First-principles data

compound  symmetry  case  functional  remark  ω_max(Γ) [cm⁻¹]
MoSi2-type AlAu2  I4/mmm, no. 139  ε_[001] = -1%, uniaxial  PET-OMat-S (machine-learned potential)  without LO-TO splitting  177